{"formula": "HgPSe2", "sg": "R-3m", "case": "under 1.5 GPa pressure", "xc": "r²SCAN", "density of states within about 0.2 eV of the Fermi level [states/eV per atom]": 0.450, "mean Fermi velocity [10⁵ m/s]": 7.250}
{"formula": "ReWS4", "case": "ultrathin sheet, under an in-plane biaxial strain of +0.5%", "xc": "DFT-LDA", "density of states within about 0.2 eV of the Fermi level [states/eV per atom]": 0.498}
{"formula": "SnSiMoO6", "sg": "R3", "xc": "DFT-LDA", "density of states within about 0.2 eV of the Fermi level [states/eV per atom]": 0.373, "spin polarisation near the Fermi level [%]": 99.91, "largest spin moment on one atom [μB]": 1.549}
{"formula": "AlGaAu", "sg": "F-43m", "case": "(001)-plane biaxial strain: +4.5%", "xc": "revPBE", "density of states within about 0.2 eV of the Fermi level [states/eV per atom]": 0.344, "mean Fermi velocity [10⁵ m/s]": 9.969, "energy relative to the unstrained cell [meV/atom]": 19.57, "mean in-plane stress, positive in tension [GPa]": 3.236}